DFT results

Formula; Space group; System; Method; Remark; Result
tetragonal Ga2Au2La; I4/mmm, no. 139; -; DFT-PBEsol; -; "near-Fermi-level density of states (DOS, window half-width ≈ 0.2 eV) 0.541 states/eV per atom; G_VRH 29.88 GPa; modulus of elasticity (Hill average) 81.60 GPa; elastic tensor component C11 145.7 GPa; elastic tensor component C12 57.14 GPa; elastic tensor component C13 92.83 GPa"
ZrW2Si6; C222; -; DFT-HSE06; doubtful: the average over energy may be far from the value at the Fermi level itself, and can even change the other way; near-Fermi-level density of states (DOS, window half-width ≈ 0.2 eV) 0.147 states/eV per atom
cubic Co3Hf; Pm-3m, no. 221; on the lattice of HfIr3; DFT-r2SCAN; -; "near-Fermi-level density of states (DOS, window half-width ≈ 0.2 eV) 0.762 states/eV per atom; average electron speed at the Fermi level 2.240 10⁵ m/s; spin polarisation near the Fermi level -28.60 %; maximum spin magnetic moment on a single atom 1.306 μB"
cubic Sr4As; Pm-3m, no. 221; -; LAK; doubtful: the average over energy may be far from the value at the Fermi level itself, and can even change the other way; near-Fermi-level density of states (DOS, window half-width ≈ 0.2 eV) 1.242 states/eV per atom
tetragonal Zn2NiRh; P4/mmm, no. 123; -; DFT-r2SCAN; -; "near-Fermi-level density of states (DOS, window half-width ≈ 0.2 eV) 0.349 states/eV per atom; average electron speed at the Fermi level 5.172 10⁵ m/s; ħω_p (directional average) 5.317 eV; intraband plasma frequency ω_p (E ∥ ab) 5.372 eV; bare c-axis plasma frequency ω_p,c 5.205 eV; mean ρ_0 × λ over crystal directions 13.07 10⁻¹⁶ Ω m²"
trigonal Sn2Ir2Cd; P-3m1, no. 164; +1% biaxial strain in the (0001) plane; DFT-HSE06; -; "near-Fermi-level density of states (DOS, window half-width ≈ 0.2 eV) 0.322 states/eV per atom; E_strained − E_unstrained 2.795 meV/atom; mean in-plane stress (negative in compression) 2.290 GPa"
cubic RuWTi2; Fm-3m, no. 225; -; r2SCAN+rVV10; -; "near-Fermi-level density of states (DOS, window half-width ≈ 0.2 eV) 0.918 states/eV per atom; average electron speed at the Fermi level 4.907 10⁵ m/s"
AuPd3In2; Amm2; -; N12; -; near-Fermi-level density of states (DOS, window half-width ≈ 0.2 eV) 0.319 states/eV per atom
orthorhombic Ru2WNbTa2; Cmmm, no. 65; +1.5% uniaxial strain along [001]; DFT-HSE06; -; "near-Fermi-level density of states (DOS, window half-width ≈ 0.2 eV) 0.422 states/eV per atom; E_strained − E_unstrained 4.287 meV/atom; σ_uniaxial (tensile > 0) 5.213 GPa"
tetragonal Ag4BC; P4/mmm, no. 123; -; DFT-r2SCAN; -; near-Fermi-level density of states (DOS, window half-width ≈ 0.2 eV) 0.462 states/eV per atom
Zn5S3Se2; R-3m; -; AM05; -; near-Fermi-level density of states (DOS, window half-width ≈ 0.2 eV) 0.194 states/eV per atom
cubic AgCa2Si; Fm-3m, no. 225; -; TM; -; "near-Fermi-level density of states (DOS, window half-width ≈ 0.2 eV) 0.417 states/eV per atom; average electron speed at the Fermi level 5.281 10⁵ m/s"